With RPBE on rescaled r²SCAN geometries, we obtain for He in an interstitial position (Heᵢ) in palladium (space group Fm-3m) (p(He) = 1 bar, compound formation neglected) (remark: not checked against measurements; run without spin, though r2SCAN would give the crystal moments) a log10 of the equilibrium concentration of dissolved He in atoms per host atom at 100 °C of -56.5, a log10 of the equilibrium concentration of dissolved He in atoms per host atom at 400 °C of -33.5 and a log10 of the equilibrium concentration of dissolved He in atoms per host atom at 800 °C of -22.7.